Computed values

AlMe2Cl adsorbed on fluorinated wurtzite ZnO(0001), with 5.6 bridging F per nm², molecular adsorption, coverage 0.92 nm⁻² / r²SCAN+rVV10 (remark: the slab has an unscreened polarization field; at best metastable, as a reacted form is lower in r2SCAN+rVV10; a bond of the surface opens) / shortest bond from adsorbate Cl to surface Zn: 2.53 Å / shortest bond from adsorbate Al to surface F: 1.75 Å / largest Al-Cl bond length change upon adsorption: 0.227 Å / largest Al-C bond length change upon adsorption: 0.024 Å